Computed values

At the PBEsol level, YW₂Si₂C (P4/mmm, #123) shows a volume per atom of 15.4 Å³ per atom. At the LDA level, magnesium dicarbide (MgC₂) (C2/m, #12) shows a theoretical direct band gap of 3.418 eV. According to HSE06, Hf₃TaC₄ (I4/mmm, #139) has a theoretical band gap Eg of 0.00 eV. At the PBEsol level, CaGa3Al (I4mm) (at 2 GPa) shows a N(E) within ~0.2 eV of EF of 0.184 states/eV per atom. At the GW (G0W0@r2SCAN) level, monoclinic calcium dicarbide-III shows a theoretical direct band gap of 4.871 eV. At the SevenNet-0 (machine-learned potential) level, Zn₆Se₅O (Pm, #6) (fixed Zn₆S₅O cell) (remark: without LO-TO splitting) shows a highest-frequency Γ mode without LO–TO splitting of 431 cm-1. At the r2SCAN level, Ba₂CuAgCd₂S₅ (Cm, #8) ((001) plane strained biaxially by +1.5%) shows a wavenumber of the lowest-lying optical phonon at the Brillouin zone centre (negative if imaginary) of 42.82 cm-1. According to MACE-MPA-0 (machine-learned potential), CdWS₄ (I4₁/a, #88) has a volume per atom of 32.5 Å³ per atom. At the HSE06 level, RbGaC2O6 (R-3) shows a second-order elastic constant C33 of 64.29 GPa, a second-order elastic constant C44 of 17.82 GPa, a Poisson's ratio from the Hill-averaged bulk and shear moduli of 0.283, a speed of sound (longitudinal, polycrystalline) of 5.337 km s⁻¹, a polycrystalline shear wave velocity of 2.937 km s⁻¹ and a Debye temperature (elastic) of 416.4 K. According to r2SCAN, La₂PTe (R3̄m, #166) has a ρ of 5.864 g/cm^3, a nearest-neighbor distance averaged over all atoms of 3.071 Å, a cell parameter a of 4.373 Å, a c of 22.38 Å and a ⟨dNN⟩ (P site, 6-fold coordination) of 2.996 Å. According to PET-MAD-S 1.6 (machine-learned potential), Hg2Zn2Se3Te (C2) has an E_f of -0.51 eV atom⁻¹. At the rVV10 level, NbO2F (Cc) shows a wavenumber of the lowest-lying optical phonon at the Brillouin zone centre (negative if imaginary) of 70.45 cm-1.